First-principles data

Mo2Si3As3SeS3 (P-6) by r²SCAN+D4 -> V/N 21.6 Å³ per atom
GeSiO4 (Cmmm, No. 65), temperature: 300 by r²SCAN -> c-axis phonon thermal conductivity κ_ph at T = 300 K (Boltzmann transport equation, r²SCAN meta-GGA) 68.69 W/mK
cesium niobium tungsten selenide (CsNbW2Se6) (P-62m, No. 189), temperature: 600, bands: hse06, carriers: electrons, doping: 19 by r²SCAN's bands fitted to HSE06's (with spin-orbit coupling) -> HSE06+SOC band gap of the bands used 1.34 eV
BeB2O4 (Cc) by r²SCAN, quasi-harmonic to first order -> mean linear thermal expansion coefficient at 300 K from r2SCAN 3.0 ×10⁻⁶ K⁻¹, linear thermal expansivity α averaged from 300 K to 1000 K using the r2SCAN meta-GGA 5.7 ×10⁻⁶ K⁻¹, Grüneisen γ (300 K, r²SCAN) 0.81, constant-volume thermal pressure coefficient at 300 K from the r2SCAN functional 2.15 MPa/K
VRu (Pmma) by r²SCAN -> bulk modulus 262 GPa
Ti2DyLaO5S2 (Cmmm, No. 65) by r²SCAN -> density 5.27 g/cm3, energy above the convex hull of competing phases 12 meV atom⁻¹
sodium gadolinium titanium oxide (NaGdTi2O6) (Cmcm, No. 63) by r²SCAN (remark: without LO-TO splitting) -> highest-frequency Γ mode without LO–TO splitting 832 cm^-1
HgCaSr2B4O10 (P-1, No. 2) by HSE06 -> calculated band gap in the presence of spin-orbit coupling 4.00 eV
intermetallic Rh13Ag3In14 (P-3m1, No. 164) by r²SCAN -> V/N 16.8 Å³ per atom
TiPdPb (F-43m), temperature: 300 by r²SCAN -> c-axis phonon thermal conductivity κ_ph at T = 300 K (Boltzmann transport equation, r²SCAN meta-GGA) 9.07 W/mK
Sc3P2S (P6_3/mmc, No. 194) by r²SCAN -> density 3.40 g/cm3, energy above the convex hull of competing phases 21 meV atom⁻¹, energy of cohesion 5.51 eV atom⁻¹, total density of states (TDOS) at E_F 0.25 per eV per atom
Mo2SiSe2S4 (P-3m1, No. 164) by r²SCAN+rVV10 -> ΔE_f -0.79 eV atom⁻¹
magnesium molybdenum nitride (MgMo2N3) (P6_3/mmc, No. 194) by r²SCAN -> density 7.19 g/cm3, energy above the convex hull of competing phases 119 meV atom⁻¹, energy of cohesion 5.33 eV atom⁻¹, total density of states (TDOS) at E_F 0.25 per eV per atom
Al3BC (P6_3cm, No. 185) by r²SCAN -> bulk modulus 152 GPa
intermetallic PdBe2 (P6_3/mmc, No. 194) by r²SCAN -> shear elastic modulus 73 GPa, modulus of elasticity in tension 192 GPa
bismuth titanium oxide (Bi2Ti2O7) (P3_1, No. 144) by r²SCANh (remark: without LO-TO splitting) -> highest-frequency Γ mode without LO–TO splitting 814 cm^-1
intermetallic SrPb2Sn2 (Cmcm, No. 63) by r²SCAN -> bulk modulus 41 GPa
Nb6HfBaK3Rb3O21 (P1, No. 1) by DD-r²SCANH with spin-orbit coupling -> calculated electronic band gap 4.35 eV
Cu2B2Se3S (Pmn2_1, No. 31) by HSEsol, of the electrons alone, at long wavelengths -> birefringence 0.065, real part of the refractive index 2.736
silver magnesium scandium sulfide (AgMg4ScS6) (Fddd, No. 70) by r²SCAN -> density 3.37 g/cm3, energy of cohesion 4.18 eV atom⁻¹
barium vanadium tungsten oxide (Ba2VWO6) (Fm-3m, No. 225) by r²SCAN+U -> bulk modulus 141 GPa
ZnGeF6 (Fm-3m, No. 225) by HSE06 -> calculated electronic band gap 6.90 eV
barium vanadium oxide (BaV2O6) (Ccce, No. 68) by r²SCAN+rVV10 -> density 4.25 g/cm3, energy above the convex hull of competing phases 54 meV atom⁻¹, energy of cohesion 6.06 eV atom⁻¹
Sr4Sb2Se (Pbam) by r²SCAN+rVV10 -> magnetic moment per atom 0.00 μB/atom
intermetallic HfTiNbTc (F-43m, No. 216) by PBEsol -> shear elastic modulus 32 GPa, modulus of elasticity in tension 89 GPa
zinc titanium nitride (ZnTi2N3) (C2/m, No. 12) by r²SCAN -> shear elastic modulus 143 GPa, modulus of elasticity in tension 363 GPa
indium gallium selenide (InGa2Se4) (Cc, No. 9), temperature: 300 by Boltzmann equation in r²SCAN+rVV10 -> mean phonon thermal conductivity κ_ph at 300 K calculated using r2SCAN with van der Waals corrections 0.47 W/mK, lattice thermal conductivity along the least conductive direction at 300 K (BTE, r2SCAN) 0.35 W/mK, ratio of maximum to minimum directional lattice thermal conductivity at 300 K from the Boltzmann transport equation with the r2SCAN functional 1.55, mean relative spectral width of the phonon modes at 300 K from Boltzmann transport theory at the r²SCAN level 5.21 %, off-diagonal fraction κ_OD/κ_L at 300 K (BTE, r2SCAN) 32.40 %
Na3BaNiBi5 (P21/m), no spin by r²SCAN+rVV10 -> density 7.60 g/cm3, energy of cohesion 2.75 eV atom⁻¹, total density of states (TDOS) at E_F 0.404 per eV per atom
Hf2B2N (P-6m2, No. 187) by r²SCAN -> ΔE_f -1.40 eV atom⁻¹
IrMgSbS3(001) surface (P2_1, No. 4) by r²SCAN+rVV10 -> specific surface energy 0.79 J/m2
intermetallic TaBe3 (R-3m, No. 166) by r²SCAN -> bulk modulus 170 GPa
sodium niobium oxide (NaNbO2) (P6_3/mmc, No. 194), temperature: 300 by HSE06 -> lattice thermal conductivity (LTC) along the highest-LTC direction, HSE06-BTE, 300 K 43.49 W/mK, average isotopically pure lattice thermal conductivity at 300 K (BTE, HSE06) 31.82 W/mK, fractional four-phonon scattering rate Γ_4/Γ_tot of heat-carrying phonons at 300 K from the HSE06 Boltzmann transport equation (BTE) 7.5 %, cutoff MFP giving half of the total lattice thermal conductivity at 300 K by the BTE with the HSE06 hybrid functional 43.6 nm, κ_L along a at 300 K (HSE06, BTE) 43.49 W/mK, lattice thermal conductivity κ_b at 300 K from HSE06 BTE calculations 43.49 W/mK